- Cu (Fm-3m), cleavage through a sheet of Te on Cu sites in the (111) plane, 4.52 Te per nm² or 1 per 4 primitive cells of the plane, neutral cell, cut between atomic planes 2.06 Å apart: PBEsol on rescaled r2SCAN geometries (remark: not checked against measurements) relaxed work of separation (both faces together) 1.399 J/m²
- Co (P63/mmc, No. 194), (0001) cleavage with Ru replacing Co atoms at the fracture plane, 1 Ru per 4 primitive in-plane unit cells (planar density 4.78 × 10¹⁴ cm⁻²), electrically neutral cell, fracture plane between layers initially 1.98 Å apart: GGA-PBEsol (remark: not checked against measurements) relaxed work of separation (both faces together) 5.04 J/m²
- Al (Fm-3m), cleavage through a sheet of Re on Al sites in the (111) plane, 3.63 Re per nm² or 1 per 4 primitive cells of the plane, neutral cell, cut between atomic planes 2.30 Å apart: r²SCAN (remark: not checked against measurements) relaxed work of separation (both faces together) 2.26 J/m²